Calculated properties

When an O atom (bonded to 1 In and 2 Ga; 2.59 Å from the defect) at interstitial H (charge -1; as a hydroxyl; nearest metals Ga at 2.5 Å, Ga at 2.5 Å, Ga at 2.8 Å, In at 2.8 Å and In at 3.0 Å) in amorphous In-Ga-Zn oxide (In:Ga:Zn = 1:2:1) is calculated with DFT-r2SCAN (remark: such values missed their lab check; a learned potential made the glass; it may ionize in a larger cell; metals trap two of the electrons, and in HSE06 such forms are almost never as stable as charge +1; includes a lasting rearrangement of the glass), the ¹⁷O NMR quadrupolar coupling parameter C_Q is 5.17 MHz and the EFG asymmetry parameter η is 0.56. We ran r2SCAN+rVV10 on the reaction O-WF5* + H2 → O-WHF4* + HF (co-reactant's ligand exchange; following O-H* + WF6 → O-WF5* + HF; the grafted W is bonded to one O of the surface) on OH-terminated α-cristobalite SiO2(101), 4.9 single SiOH/nm² (1.63 nm² surface cell) and found that its W-H internuclear distance across the new bond in the optimized product structure is 1.68 angstrom. When the reactant complex of the gas-phase abstraction W((CH3)3CN)2(N(CH3)2)2 + OH → W((CH3)3CN)2(CH3NCH2)(N(CH3)2) + H2O (2S+1 = 2) is calculated with PBE0-D3(BJ)//ωB97X-D3(BJ) (remark: not checked against measurements), the relative enthalpy at 298 K (vs. separated reactants) is -162.7 kJ/mol. When P_B at the B core of the 30° Shockley partial dislocation in cubic boron phosphide (F-43m, no. 216) (Burgers vector 1/6⟨112⟩, line along ⟨110⟩, glide plane (111), core structure: glide set, with its core atoms paired along the line, one defect per 12.8 Å of line) is calculated with HSE06 on r2SCAN geometries (remark: the same calculation in r2SCAN missed its lab check in Si; includes the potential of a charged line, which depends on the cell), the binding energy to the dislocation (positive = attractive) at a Fermi level 0.16 eV above the VBM is 1.85 eV and the binding energy to the dislocation (positive = attractive) at a Fermi level 1.69 eV above the VBM is 1.78 eV. When the (C(N) + B(N)) complex in hexagonal boron nitride (at the measured lattice, charge 0, spin 1/2, about C1 symmetry, nucleus: N with 3 B at 1.47 to 1.48 Å, 2.76 Å from the atom with the most spin) is calculated with r2SCAN on HSE06 geometries (remark: in a test radical the isotropic part was over 25% off the all-electron value), the isotropic hyperfine parameter A_iso of ¹⁴N is 2.46 MHz and the nitrogen-14 anisotropic hyperfine parameter (A∥ − a)/2 is 1.17 MHz. When a single Zr adatom on monolayer MoSe2 is calculated with rev-vdW-DF2 (remark: the same calculation in r2SCAN+rVV10 missed its lab check on barriers; a closer site of lower spin may have been missed; the adatom is metastable, as it's lower once it enters or rearranges the surface), the ΔE_hop, easy direction is 0.591 eV. We ran harmonic transition-state theory on RPBE//rev-vdW-DF2 on the step Si3H8* + Br* → SiH3SiH2SiH2* + HBr* on tetragonal MoSi2(110) terminated by Mo/Si (remark: an adsorbate has partly split) and found that its log10 of the forward reaction rate per site in s⁻¹ at unit coverages and 200 °C is 0.8, its log10 of the forward reaction rate per site in s⁻¹ at unit coverages and 300 °C is 2.9 and its log10 of the forward reaction rate per site in s⁻¹ at unit coverages and 400 °C is 4.5. When the (O(i) + Al(Si)) complex in 4H-silicon carbide (P6_3mc, no. 186) (lowest-energy configuration for each charge state) is calculated with DFT-r2SCAN (remark: not checked against measurements), the E(0/−1) - E_VBM is 1.03 eV, the d(ET − EV)/dp, 0/-1 level is 5 meV/GPa and the pressure coefficient of the depth of the (0/-1) charge transition level below the conduction band edge is -2 meV/GPa. When In segregant at the Al-terminated Rh(111)/α-Al2O3(0001) coincidence interface (one solute per 0.75 nm² of interface, lattice-matched at 3:1 surface cells with a 30° twist, mismatch strain of -2.2% and -2.2% taken up by Al2O3) is calculated with DFT-r2SCAN (remark: not checked against measurements; an idealized interface, with no sites tried inside the Al2O3; the cell's two interfaces act on each other across the thin layer; a lower structure may exist; a lower, rearranged form isn't counted; the host has moments that may be an artifact), the segregation energy at the preferred site with respect to the substitutional position in bulk Rh (negative = exothermic) is -0.28 eV. When SiH3CH3* dissociation into SiH2CH3* and H* on Si-terminated NbSi2(10-12) with 5.2 preadsorbed I atoms per nm² (surface cell area 1.53 nm²) is calculated with harmonic transition-state theory on optB88-vdW//rev-vdW-DF2 (remark: the same calculation in rev-vdW-DF2 missed its lab check on clean surfaces' barriers; the surface itself rearranges; an adsorbed state may be short-lived; the layer rearranges into a higher form than its reference, and a lower one may exist), the decadic logarithm of the forward rate coefficient in s⁻¹ at 200 °C is 9.3, the decadic logarithm of the forward rate coefficient in s⁻¹ at 300 °C is 9.5 and the decadic logarithm of the forward rate coefficient in s⁻¹ at 400 °C is 9.7. We ran PBE0-D3(BJ)/SMD//B3LYP-D4 on the aqueous cleavage of the Si-Si bond of Si(OH)3-SiH2CH3 (a cluster model of carbon-doped silicon) by HF2⁻ (3 further explicit waters, etchant at 1 mol/L, associative path) (remark: this method missed its lab check; the change with temperature is unreliable) and found that its log10 of the per-bond transition state theory rate in s⁻¹ at 80 °C in 1 M etchant is -1.8. When Cr(Al) in zinc-blende aluminum phosphide (F-43m, no. 216) (1 × 10^20 defects per cm^3, each with charge +1 and 2 unpaired electrons, no phonon scattering by free carriers) is calculated with r2SCAN + T-matrix and Boltzmann transport (remark: this method missed its lab check on dopants that give free carriers; the defect's scattering is probably a little low; leaves out scattering by the defect's spin or reorientation), the mean defect-induced phonon scattering rate at 1 THz is 0.079 ns⁻¹, the mean defect-induced phonon scattering rate at 1.5 THz is 0.43 ns⁻¹, the mean defect-induced phonon scattering rate at 2 THz is 1.5 ns⁻¹, the mean defect-induced phonon scattering rate at 3 THz is 18 ns⁻¹, the mean defect-induced phonon scattering rate at 4 THz is 69 ns⁻¹ and the mean defect-induced phonon scattering rate at 6 THz is 61 ns⁻¹. When interstitial O near the interface of amorphous HfO2 on amorphous SiO2 (1.3 Å into the amorphous HfO2 from interface 1, bonded to 3 Hf at charge +1, bonded to 1 Hf + 1 Si at charge -2) is calculated with HISS (remark: one site in one model; includes a wider rearrangement of the stack; the defect moves or rebonds away from this site; not converged with the cell's size; its depth differs with its charge; the same calculation in HSE06 missed its lab check), the (0/-2) charge transition level above the VBM of amorphous HfO2 is 2.07 eV. We ran r2SCAN on r2SCAN+rVV10 geometries on a surface O atom (bonded to 2 Zr, and to O of the adsorbate; 0.1 Å above the adsorbate-free surface's top heavy atom) beside intact adsorbed O3 on pristine monoclinic ZrO2(-111) (adsorbate coverage of 0.75 per nm²) and found that its Q_Bader of O (ground state) is -0.71 e. We ran HISS + transition-state theory with a kT/h prefactor on a near-interface Si dangling bond with three Si back-bonds at HfO2/Si(001) (0.6 Å into the Si from interface 1, the upper (001) face of Si against HfO2, total charge 0, reaction: Si-H + H2O → Si-OH + H2) (remark: one path at one site in one model; an end point may not be fully relaxed; not checked against measurements) and found that its log10(kf/s⁻¹) with zero-point energy correction at 125 °C is -11.6, its log10(kf/s⁻¹) with zero-point energy correction at 400 °C is -1.4, its log10 of the ZPE-corrected reverse rate constant in s⁻¹ at 125 °C is -10.1 and its log10 of the ZPE-corrected reverse rate constant in s⁻¹ at 400 °C is -0.5. When an O atom (bonded to 1 Ga and 3 Zn; 3.56 Å from the defect) at interstitial H (charge -1; as a hydroxyl; nearest metals Zn at 2.4 Å, Ga at 2.4 Å, Zn at 2.5 Å, Zn at 2.7 Å and Zn at 2.7 Å) in a-Ga-Zn-O (cation ratio Ga:Zn = 1:5) is calculated with DFT-r2SCAN (remark: such values missed their lab check; a learned potential made the glass; metals trap two of the electrons, and in HSE06 such forms are almost never as stable as charge +1; includes a lasting rearrangement of the glass), the ¹⁷O NMR quadrupolar coupling parameter C_Q is 3.26 MHz and the EFG asymmetry parameter η is 0.38.